Computed values

DFT (r2SCAN) gives the zinc lead tin telluride ZnPbSn2Te4 [P2/m, no. 10] (remark: without LO-TO splitting) a highest Γ-point phonon frequency of 123 cm-1.
hybrid DFT (HSE06) gives Cu2ZnSiTe4 [I-4] a mean atomic volume of 26.9 Å^3/atom.
DFT (r2SCAN) gives Na2BeGeSe4 [I-4, no. 82] a lattice parameter along the a axis of 6.563 angstrom, a unit-cell edge length c of 8.982 angstrom, a crystal density of 3.807 g cm⁻³, an average nearest-neighbor distance ⟨d_NN⟩ of 2.421 angstrom and an average nearest-neighbor distance around Se (CN = 2) of 2.303 angstrom.
DFT (r2SCAN) gives Al4NPAs2 [Amm2] (remark: without LO-TO splitting) a highest Γ-point phonon frequency of 552 cm-1.
SevenNet-0 (machine-learned potential) gives Ni2AuAl [P4/mmm] (on the lattice of Ni2AuGa) a lowest optical-branch frequency at the BZ center (negative for an imaginary mode) of 78.89 cm-1.
DFT (r2SCAN) gives AgBiOSe [P4/nmm, no. 129] (-1.5% (110) biaxial strain) a lowest optical-branch frequency at the BZ center (negative for an imaginary mode) of 27.59 cm-1.
PET-OMat-S (machine-learned potential) predicts that the scandium titanium magnesium nitride Sc2TiMgN [P4/mmm, no. 123] has a mean atomic volume of 17.2 Å^3/atom.
HISS predicts that the calcium indium tin oxide CaIn2SnO6 [R3, no. 146] (under an applied pressure of 12 GPa) has a lowest optical-branch frequency at the BZ center (negative for an imaginary mode) of 150.8 cm-1.
hybrid DFT (HSE06) gives PtZn2 [P-3m1] a lowest optical-branch frequency at the BZ center (negative for an imaginary mode) of 85.01 cm-1.
PBEsol+D3(BJ) predicts that SnGe2As3 [Cm, no. 8] (remark: doubtful: it includes the strain energy of another functional's geometry) has a ΔE_f of 0.01 eV per atom.
DFT-LDA gives intermetallic AuInSn [P4/nmm, no. 129] a DOS within ~0.2 eV of E_F of 0.387 states/eV per atom.
DFT (r2SCAN) gives β-beryllium oxide (uniaxial strain ε = +1.5% along [100]) a lowest optical-branch frequency at the BZ center (negative for an imaginary mode) of 192.4 cm-1, a ⟨ε_∞⟩ of 2.879 and an isotropically averaged refractive index n(λ → ∞) of 1.697. In the lab, unstrained BeO (alpha, P63mc) shows an electronic permittivity of 3 (300 K, approximate). In the lab, unstrained BeO (hexagonal, P63mc) shows a refractive index of 1.719 (293 K).